Calculated properties

compound  symmetry  case  theory  remark  result
Co1 Pd1  P-3m1  (10-10) surface plane, 6.8-Å-thick slab  DFT-PBEsol  -  density of states within about 0.2 eV of the Fermi energy 1.422 states/eV per atom; degree of spin polarisation around EF -46.74 %; maximum local spin moment 1.946 μ_B
Ir3 Zn1  I4/mmm  (100) surface plane, 3.8-Å-thick slab  DFT-HSE06  -  density of states within about 0.2 eV of the Fermi energy 0.604 states/eV per atom
Ca1 Ga1 Ni2  P63/mmc  (10-10) surface plane, 7.1-Å-thick slab  vdW-DF3-opt1  -  density of states within about 0.2 eV of the Fermi energy 0.584 states/eV per atom
Mn3C2  R-3c  -  MS0  -  density of states within about 0.2 eV of the Fermi energy 0.267 states/eV per atom; degree of spin polarisation around EF -26.93 %; maximum local spin moment 2.429 μ_B
TaCrN  P31m  -  DFT-PBEsol  -  density of states within about 0.2 eV of the Fermi energy 0.666 states/eV per atom; shear modulus (VRH average) 141.8 GPa; VRH-averaged elastic modulus E 367.1 GPa; stiffness matrix element C11 476.4 GPa; stiffness matrix element C12 199.2 GPa; stiffness matrix element C13 223.9 GPa
W2B3  Imm2  (010) surface, 12.3 Å film  DFT-HSE06  -  density of states within about 0.2 eV of the Fermi energy 0.273 states/eV per atom
Mg3RhCu2  P-3m1  (10-10) surface, 15.2 Å film  DFT-PBEsol  -  density of states within about 0.2 eV of the Fermi energy 0.414 states/eV per atom
Au3 Pt1  P4/mmm  (110) surface plane, 4.1-Å-thick slab  TM  -  density of states within about 0.2 eV of the Fermi energy 0.664 states/eV per atom
Ag1 Au1 Ba1 Mg1  R3m  (11-20) surface plane, 4.7-Å-thick slab  r2SCAN+SOC  -  density of states within about 0.2 eV of the Fermi energy 0.360 states/eV per atom
Ba8Ca  I4/mmm  -  DFT-HSE06  -  density of states within about 0.2 eV of the Fermi energy 1.136 states/eV per atom
Ni3 Pt1  I4/mmm  (100) surface plane, 9.0-Å-thick slab  DFT-PBEsol  -  density of states within about 0.2 eV of the Fermi energy 1.626 states/eV per atom; degree of spin polarisation around EF -68.29 %; maximum local spin moment 0.792 μ_B
Ag1 Al6  I4/mmm  (001) surface plane, 13.7-Å-thick slab  DFT-PBEsol  -  density of states within about 0.2 eV of the Fermi energy 0.408 states/eV per atom
V8Al  I4/mmm  (110) surface, 6.3 Å film  WC  -  density of states within about 0.2 eV of the Fermi energy 1.894 states/eV per atom
Au1 Pd1 Sb2  P-3m1  (10-10) surface plane, 7.4-Å-thick slab  DFT-HSE06  -  density of states within about 0.2 eV of the Fermi energy 0.374 states/eV per atom
Hf4 Sc1 Zn5  P4/mmm  (101) surface plane, 9.6-Å-thick slab  HISS  -  density of states within about 0.2 eV of the Fermi energy 0.506 states/eV per atom
Pt5 Rh1 Ta6  Immm  (001) surface plane, 5.9-Å-thick slab  HISS  -  density of states within about 0.2 eV of the Fermi energy 0.623 states/eV per atom
Mo1 S2 Se2 Ta1  P2/m  free-standing 2D crystal, 2L  r2SCAN+D3(BJ)  -  density of states within about 0.2 eV of the Fermi energy 0.490 states/eV per atom
Co2 Fe2 Mn3  R-3m  (11-20) surface plane, 3.6-Å-thick slab  DFT-HSE06  -  density of states within about 0.2 eV of the Fermi energy 0.217 states/eV per atom; degree of spin polarisation around EF -12.53 %; maximum local spin moment 4.053 μ_B
Hf2CoGe2  P4/mbm  -  DFT-r2SCAN  -  density of states within about 0.2 eV of the Fermi energy 0.469 states/eV per atom
Nb1 Ru3  I4/mmm  (100) surface plane, 3.8-Å-thick slab  r2SCAN+SOC  -  density of states within about 0.2 eV of the Fermi energy 1.619 states/eV per atom
Ag1 Mo1 Zr6  C2/m  (100) surface plane, 7.0-Å-thick slab  r2SCAN+SOC  -  density of states within about 0.2 eV of the Fermi energy 1.077 states/eV per atom
Ba1 Ge3 Pt1  I4mm  (100) surface plane, 6.8-Å-thick slab  DFT-PBEsol  doubtful  density of states within about 0.2 eV of the Fermi energy 0.487 states/eV per atom
RhGa4  P-421c  -  OFR2  -  density of states within about 0.2 eV of the Fermi energy 0.278 states/eV per atom
Mg1 P1 Pd3  P21/m  (010) surface plane, 7.8-Å-thick slab  r2SCAN+rVV10  -  density of states within about 0.2 eV of the Fermi energy 0.508 states/eV per atom